Calculated properties

geigerite Mn5(HAsO4)2(AsO4)2·10H2O by HSE06 -> calculated bandgap 3.8 eV